clean Ir(111) surface, surface Ir atom (bonded to 9 Ir, and to C and Cr of the adsorbate; 0.2 Å above the adsorbate-free surface's top heavy atom) beside reacted Cr(CO)6 (split into C4CrO4 (on Ir) and 2 × CO (on Ir)), surface coverage 0.98 nm⁻² / r2SCAN on r2SCAN+rVV10 geometries (remark: other products may be lower) / Bader charge of Ir (ground state): -0.06 e / Bader charge of Ir (with the core hole, counting its charge): -0.21 e